DFT results

1. TiSi3C4 in Amm2, No. 38, -2% biaxial strain in the (001) plane: r2SCAN lowest optical-branch frequency at the BZ center (negative for an imaginary mode) 186.1 1/cm, average κ_L at room temperature 140.1 W/mK, Tr(κ_L)/3 at room temperature with zero isotopic mass variance 156.5 W/mK
2. MnIn2S2Se2 in P1, No. 1, on the lattice of MnGa2S2Se2: r2SCAN lowest optical-branch frequency at the BZ center (negative for an imaginary mode) 70.38 1/cm
3. hexagonal close-packed argon, at 8 GPa: PBEsol+D3(BJ) lowest optical-branch frequency at the BZ center (negative for an imaginary mode) 89.39 1/cm
4. Mo2PtCo in Pmm2, No. 25: PET-OMat-S (machine-learned potential) B_0 235 GPa